Simulation summary

perovskite BaZrO3 with 1 Ca for Zr and 1 O vacancy in 8 formula units, lowest arrangement found, stress-free, space group Pm, pseudocubic axes a ≤ b ≤ c by PBEsol on r²SCAN+rVV10 geometries (remark: this method missed its lab check) -> optical dielectric constant along the a axis 4.75, optical dielectric constant along the b axis 4.73, electronic (ion-clamped) permittivity along c 4.77
Nd/Al co-doped SrTiO3 perovskite (3 Nd replacing Sr and 3 Al replacing Ti per 8 f.u.), single stress-free SQS cell, P1, axes a_pc ≤ b_pc ≤ c_pc by DFT-LDA (remark: the same calculation in PBEsol on the r2SCAN+rVV10 structure missed its lab check) -> optical dielectric constant along the a axis 5.48, optical dielectric constant along the b axis 5.57, electronic (ion-clamped) permittivity along c 5.44
rutile-phase TiO2 doped substitutionally with 1 La in place of Ti and interstitially with 1 Li per 16 formula units, minimum-energy configuration among those examined, no residual stress, sp. gr. P1, rutile parent-cell axes (a ≤ b) by DFT-LDA (remark: the same calculation in PBEsol on the r2SCAN+rVV10 structure missed its lab check; the rutile cell is partly reconstructed; the rutile cell can't hold a distortion that may lower it) -> optical dielectric constant along the a axis 6.78, optical dielectric constant along the b axis 6.82, electronic (ion-clamped) permittivity along c 8.04
(La, Cl) co-doped rutile TiO2 with 1 La replacing Ti and 1 Cl replacing O in 16 formula units, lowest-energy config. found, stress = 0, SG Cm, ideal rutile axes, a ≤ b by PBEsol on r²SCAN+rVV10 geometries (remark: this method missed its lab check; the rutile cell can't hold a distortion that may lower it; its symmetry isn't settled) -> optical dielectric constant along the a axis 6.31, optical dielectric constant along the b axis 6.31, electronic (ion-clamped) permittivity along c 7.62